Calculated properties

MACE-MPA-0 (machine-learned potential) predicts that VPtNi (#44) has a formation energy per atom of -0.43 eV per atom. PBEsol+D3 predicts that Na3SI (R3m) has a formation energy per atom of -1.36 eV per atom. r2SCAN gives MgAl2As2 (#166) a formation energy per atom of -0.48 eV per atom. LDA gives HfZr2CN2 (I4mm) (remark: doubtful: it includes the strain energy of another functional's geometry) a formation energy per atom of -1.79 eV per atom. PBE gives LiGaS2 (#160) a formation energy per atom of -0.92 eV per atom. PBE gives marcasite-type CoAs2 a formation energy per atom of -0.30 eV per atom. Experimentally, it has a formation enthalpy of -22 kcal/mol (marcasite, 298 K). PBE predicts that Ba10InAl10Bi (#25) (remark: doubtful: it includes the strain energy of another functional's geometry) has a formation energy per atom of -0.36 eV per atom. PBE predicts that CsCl-type CoSi (#221) has a formation energy per atom of -0.41 eV per atom. Measurements on CoSi (FeSi type, P213) find a formation enthalpy of -24 kcal/mol. r2SCAN predicts that CsCl-type CaPd (Pm-3m) has a formation energy per atom of -0.66 eV per atom. LDA predicts that ScInN2 (#166) has a formation energy per atom of -1.36 eV per atom. PET-OMat-S (machine-learned potential) predicts that NiAu (#166) has a formation energy per atom of 0.17 eV per atom. PBE+D3(BJ) gives TaMoSe4 (P-6m2) a formation energy per atom of -0.73 eV per atom. PBEsol predicts that MgCdGe2O6 (R3) (remark: doubtful: it includes the strain energy of another functional's geometry) has a formation energy per atom of -1.85 eV per atom. PBEsol predicts that Ba2SnZrO6 (P4/mmm) has a formation energy per atom of -2.87 eV per atom. SevenNet-l3i5 (machine-learned potential) predicts that ZrTi3Se8 (#115) has a formation energy per atom of -1.00 eV per atom. MACE-MPA-0 (machine-learned potential) gives Sr2SnTiO6 (#25) a formation energy per atom of -2.81 eV per atom.